{"formula": "bare cubic TaN(100), distorted", "case": "surface Ta atom (bonded to 5 N, and to 2 C of the adsorbate; 0.1 Å below the adsorbate-free surface's top heavy atom; one of 2 alike) beside intact adsorbed dicobalt hexacarbonyl tert-butylacetylene, coverage 0.65 per nm²", "xc": "RPBE ΔSCF on r²SCAN+rVV10 geometries", "remark": "its lab check passed, but had no case like this; the thin slab distorts; the surface is metastable, as it has a lower form; a lower magnetic state wasn't used; partly dissociated, with a bond stretched by over 18%; the slab is probably too thin, so it may be 0.4 eV off", "Ta 4f7/2 BE shift from the substrate signal [eV]": -0.13}